tetragonal ZnNi2Sc3 [P4/mmm]
functional: r2SCAN
mean Sc Bader volume: 11.3 Å^3
mean Ni Bader volume: 21.3 Å^3
mean Zn Bader volume: 22.8 Å^3

tetragonal TiAg4S4 [I-42m]
functional: r2SCAN
mean Ag Bader volume: 21.4 Å^3
mean Ti Bader volume: 10.0 Å^3
mean S Bader volume: 25.0 Å^3

monoclinic Rh4SbAs3 [Pm]
functional: r2SCAN
mean Rh Bader volume: 16.0 Å^3
mean Sb Bader volume: 18.5 Å^3
mean As Bader volume: 16.3 Å^3

Hf4AuGaC2 [P-6m2]
functional: r2SCAN
mean Hf Bader volume: 13.3 Å^3
mean Au Bader volume: 25.5 Å^3
mean Ga Bader volume: 23.7 Å^3
mean C Bader volume: 13.9 Å^3

monoclinic Bi2ZnPd8 [C2/m]
functional: r2SCAN
mean Pd Bader volume: 16.8 Å^3
mean Zn Bader volume: 11.7 Å^3
mean Bi Bader volume: 19.7 Å^3

rhombohedral AgTl2NaF6 [R3]
functional: r2SCAN
mean Na Bader volume: 8.4 Å^3
mean Tl Bader volume: 22.4 Å^3
mean Ag Bader volume: 20.3 Å^3
mean F Bader volume: 16.0 Å^3

YIrAs [I41md]
functional: r2SCAN
mean Y Bader volume: 14.8 Å^3
mean Ir Bader volume: 24.8 Å^3
mean As Bader volume: 20.6 Å^3

TiTaS4 [C2/m]
functional: r²SCAN+rVV10
mean Ti Bader volume: 8.8 Å^3
mean Ta Bader volume: 11.9 Å^3
mean S Bader volume: 23.9 Å^3